Computed values

We ran r2SCAN+rVV10 on Rb3Ti3P7S25 (P63) and found that its band centre from the valence band top (filled shells, S 3p) is -2.33 eV.
When Tl2MnGaSe4 (I-4) is calculated with r2SCAN+rVV10, the band centre from the valence band top (filled shells, Ga 4s) is -7.27 eV, the electrons per atom (filled shells, Ga 4p) is 1.8, the electrons per atom (filled shells, Se 4p) is 4.6 and the band centre from the valence band top (filled shells, Se 4p) is -2.28 eV.
When SrGdAuTe2Se (Cmcm) is calculated with r2SCAN+rVV10, the band centre from the valence band top (filled shells, Te 5s) is -11.09 eV, the electrons per atom (filled shells, Te 5p) is 4.8, the band centre from the valence band top (filled shells, Te 5p) is -2.48 eV, the electrons per atom (filled shells, Se 4p) is 4.9 and the band centre from the valence band top (filled shells, Se 4p) is -3.28 eV.
We ran r2SCAN+rVV10 on InNaK₂As₂ (Ibam) and found that its band centre from the valence band top (filled shells, As 4s) is -9.53 eV, its electrons per atom (filled shells, As 4p) is 4.3 and its band centre from the valence band top (filled shells, As 4p) is -1.27 eV.
We ran r2SCAN+rVV10 on CrGeS₃ (P2₁/m) and found that its band centre from the valence band top (filled shells, S 3p) is -3.63 eV.
We ran r2SCAN+rVV10 on CdTl₆I₂Br₆ (Fm3̄m) and found that its band centre from the valence band top (filled shells, I 5p) is -1.94 eV, its electrons per atom (filled shells, Br 4p) is 5.5 and its band centre from the valence band top (filled shells, Br 4p) is -1.99 eV.
When GaBeKCl₄ (P2₁/m) is calculated with r2SCAN+rVV10, the band centre from the valence band top (filled shells, Cl 3p) is -2.04 eV.
We ran r²SCAN on CuAu-ordered GaAs₀.₅P₀.₅ (P4̄m2) and found that its band centre from the valence band top (filled shells, As 4p) is -2.95 eV, its electrons per atom (filled shells, P 3p) is 3.7 and its band centre from the valence band top (filled shells, P 3p) is -3.28 eV.
When filled skutterudite Os₄ThAs₁₂ is calculated with r²SCAN, the band centre from the valence band top (filled shells, As 4s) is -11.34 eV, the electrons per atom (filled shells, As 4p) is 3.3 and the band centre from the valence band top (filled shells, As 4p) is -3.87 eV.
When Tl3YU2Se6 (C2/m) is calculated with r2SCAN+rVV10, the band centre from the valence band top (filled shells, U 5f) is -0.32 eV, the electrons per atom (filled shells, Se 4p) is 4.5 and the band centre from the valence band top (filled shells, Se 4p) is -3.39 eV.
When Ga₂InAgBr₈ (P3̄) is calculated with r2SCAN+rVV10, the band centre from the valence band top (filled shells, Ga 4s) is -7.69 eV, the electrons per atom (filled shells, Ga 4p) is 1.6, the electrons per atom (filled shells, Br 4p) is 5.3 and the band centre from the valence band top (filled shells, Br 4p) is -2.09 eV.
When MgCuYTe₃ (P2₁/m) is calculated with r2SCAN+rVV10, the band centre from the valence band top (filled shells, Te 5p) is -2.81 eV.
We ran r2SCAN+rVV10 on Ce₂Rb₂Te₅ (Cmce) and found that its band centre from the valence band top (filled shells, Te 5s) is -10.33 eV, its electrons per atom (filled shells, Te 5p) is 4.5 and its band centre from the valence band top (filled shells, Te 5p) is -1.93 eV.
When Ac₂AsH₂I (P3̄m1) is calculated with r²SCAN, the band centre from the valence band top (filled shells, As 4p) is -0.78 eV, the electrons per atom (filled shells, H 1s) is 1.1, the band centre from the valence band top (filled shells, H 1s) is -2.33 eV, the electrons per atom (filled shells, I 5p) is 5.2 and the band centre from the valence band top (filled shells, I 5p) is -3.37 eV.
We ran r2SCAN+rVV10 on Bi₂InFr₃ (Ibam) and found that its band centre from the valence band top (filled shells, Bi 6p) is -1.05 eV.
We ran r2SCAN+rVV10 on AuYSrTe₂S (Cmcm) and found that its band centre from the valence band top (filled shells, Te 5p) is -2.52 eV, its electrons per atom (filled shells, S 3p) is 4.9 and its band centre from the valence band top (filled shells, S 3p) is -3.69 eV.
We ran r2SCAN+rVV10 on AgTeCl₅ (Cc) and found that its band centre from the valence band top (filled shells, Cl 3p) is -2.44 eV.
When Tl2FeCl4 (P21) is calculated with r2SCAN+U+rVV10, the band centre from the valence band top (filled shells, Cl 3p) is -2.68 eV.
When KCuPaSe3 (Cmcm) is calculated with r2SCAN+rVV10, the band centre from the valence band top (filled shells, Pa 5f) is -1.03 eV, the electrons per atom (filled shells, Se 4p) is 4.6 and the band centre from the valence band top (filled shells, Se 4p) is -3.51 eV.
When Y₃TeBr₇ (Cm) is calculated with r2SCAN+rVV10, the band centre from the valence band top (filled shells, Br 4p) is -2.28 eV.
We ran r2SCAN+rVV10 on RbSbS₆ (P2₁/c) and found that its band centre from the valence band top (filled shells, S 3p) is -3.21 eV.
We ran r2SCAN+rVV10 on In₅P₃S₃ (Pmm2) and found that its band centre from the valence band top (filled shells, S 3p) is -2.39 eV.
When ordered BiSBr₀.₅Cl₀.₅ (Pmm2) is calculated with r2SCAN+rVV10, the band centre from the valence band top (filled shells, Br 4p) is -1.88 eV, the electrons per atom (filled shells, Cl 3p) is 5.5 and the band centre from the valence band top (filled shells, Cl 3p) is -2.37 eV.
When SnCa₂K₃Cl₉ (P3̄m1) is calculated with r2SCAN+rVV10, the band centre from the valence band top (filled shells, Cl 3p) is -2.44 eV.
When Ag₂BaSiSe₂S₂ (Fmm2) is calculated with r2SCAN+rVV10, the band centre from the valence band top (filled shells, Se 4p) is -3.37 eV, the electrons per atom (filled shells, S 3p) is 4.9 and the band centre from the valence band top (filled shells, S 3p) is -3.71 eV.
We ran r2SCAN+rVV10 on PrKTe₄ (P4/nbm) and found that its band centre from the valence band top (filled shells, Te 5p) is -2.83 eV.
When ordered K₀.₅Na₁.₅PaSe₃ (C2/m) is calculated with r2SCAN+rVV10, the band centre from the valence band top (filled shells, Se 4p) is -2.83 eV.
When Sn₃FeSe (Pm3̄m) is calculated with r²SCAN, the band centre from the valence band top (filled shells, Se 4p) is -1.60 eV.
When SnIn₂Te (I4̄2d) is calculated with r2SCAN+rVV10, the band centre from the valence band top (filled shells, Sn 5p) is -2.09 eV, the electrons per atom (filled shells, Te 5s) is 1.7, the band centre from the valence band top (filled shells, Te 5s) is -11.52 eV, the electrons per atom (filled shells, Te 5p) is 4.3 and the band centre from the valence band top (filled shells, Te 5p) is -3.03 eV.
We ran r2SCAN+rVV10 on Pa₂MgK₂Se₆ (C2/m) and found that its band centre from the valence band top (filled shells, Se 4p) is -3.00 eV.
We ran r2SCAN+U+rVV10 on InMnTlCl₄ (P2₁/m) and found that its band centre from the valence band top (filled shells, In 5s) is -1.79 eV, its electrons per atom (filled shells, In 5p) is 0.7, its electrons per atom (filled shells, Cl 3p) is 5.5 and its band centre from the valence band top (filled shells, Cl 3p) is -2.53 eV.
When CuCe₂FrSe₄ (Cmcm) is calculated with r2SCAN+rVV10, the band centre from the valence band top (filled shells, Se 4p) is -2.96 eV.